{"compound": "amorphous In-Ga-Zn oxide (In:Ga:Zn = 5:1:6)", "system": "O atom (bonded to 1 In and 3 Zn; 3.24 Å from the defect) at an O vacancy holding two H (charge 0; as two H on metals; the missing O was bonded to 1 In and 2 Zn; nearest metals Zn at 1.9 Å, In at 2.1 Å, Zn at 2.1 Å, Zn at 2.8 Å and Zn at 3.0 Å)", "method": "DFT (r2SCAN)", "remark": "such values missed their lab check; a learned potential made the glass; includes a lasting rearrangement of the glass; the sign means little, as η is near 1", "¹⁷O quadrupolar coupling constant C_Q [MHz]": -1.40, "electric-field-gradient (EFG) asymmetry η": 0.99}
{"compound": "amorphous In-Ga oxide (In:Ga = 1:5)", "system": "O atom (bonded to 1 In and 2 Ga; 3.29 Å from the defect) at an O vacancy (charge +2; the missing O was bonded to 1 In and 2 Ga; nearest metals Ga at 2.1 Å, Ga at 2.3 Å, In at 2.4 Å, Ga at 3.1 Å and Ga at 3.2 Å)", "method": "LAK on r2SCAN geometries", "remark": "such values missed their lab check; a learned potential made the glass; includes a lasting rearrangement of the glass", "¹⁷O quadrupolar coupling constant C_Q [MHz]": 4.96}
{"compound": "a-InGaZnO (In:Ga:Zn = 3:2:1)", "system": "O atom (bonded to 2 In and 1 Ga; 2.80 Å from the defect) at an O vacancy holding one H (charge +1; as H on metal; the missing O was bonded to 2 In, 1 Ga and 1 Zn; nearest metals Ga at 1.9 Å, Zn at 2.1 Å, In at 2.3 Å, In at 2.7 Å and In at 3.2 Å)", "method": "LAK on r2SCAN geometries", "remark": "such values missed their lab check; a learned potential made the glass", "¹⁷O quadrupolar coupling constant C_Q [MHz]": 3.15}
{"compound": "amorphous Ga-Zn-O with Ga:Zn = 5:1", "system": "O atom (bonded to 3 Ga; 3.74 Å from the defect) at interstitial H (charge +1; as a hydroxyl; nearest metals Ga at 2.3 Å, Ga at 2.3 Å, Ga at 2.5 Å, Ga at 3.3 Å and Ga at 3.3 Å)", "method": "DFT (r2SCAN)", "remark": "such values missed their lab check; a learned potential made the glass", "¹⁷O quadrupolar coupling constant C_Q [MHz]": 5.28, "electric-field-gradient (EFG) asymmetry η": 0.38}
{"compound": "amorphous Ga-Zn-O with Ga:Zn = 1:1", "system": "O atom (bonded to 2 Ga and 1 Zn; 2.57 Å from the defect) at an O vacancy holding one H (charge +1; as H on metal; the missing O was bonded to 1 Ga and 3 Zn; nearest metals Zn at 1.9 Å, Zn at 1.9 Å, Ga at 2.0 Å, Zn at 2.4 Å and Zn at 3.7 Å)", "method": "HSE06 on r2SCAN geometries", "remark": "such values missed their lab check; a learned potential made the glass", "¹⁷O quadrupolar coupling constant C_Q [MHz]": 5.11}
{"compound": "amorphous In-Ga-O with In:Ga = 1:2", "system": "O atom (bonded to 2 Ga at 1.81 to 1.86 Å), quenched, defect-free, sample ID 8", "method": "DFT (r2SCAN)", "remark": "such values missed their lab check; a learned potential made the glass", "¹⁷O quadrupolar coupling constant C_Q [MHz]": 4.38, "electric-field-gradient (EFG) asymmetry η": 0.72}
{"compound": "a-InGaZnO (In:Ga:Zn = 1:1:4)", "system": "O atom (bonded to 4 Zn; 3.85 Å from the defect) at interstitial H (charge -1; as a hydroxyl; nearest metals Zn at 2.3 Å, Zn at 2.5 Å, Zn at 2.5 Å, Zn at 2.6 Å and Zn at 2.9 Å)", "method": "HSE06 on r2SCAN geometries", "remark": "such values missed their lab check; a learned potential made the glass; metals trap two of the electrons, and in HSE06 such forms are almost never as stable as charge +1; includes a lasting rearrangement of the glass", "¹⁷O quadrupolar coupling constant C_Q [MHz]": 2.85}
{"compound": "amorphous In-Ga-O with In:Ga = 1:1", "system": "O atom (bonded to 1 In and 2 Ga at 1.82 to 2.27 Å), quenched, defect-free, sample ID 6", "method": "DFT (r2SCAN)", "remark": "such values missed their lab check; a learned potential made the glass", "¹⁷O quadrupolar coupling constant C_Q [MHz]": -3.96, "electric-field-gradient (EFG) asymmetry η": 0.86}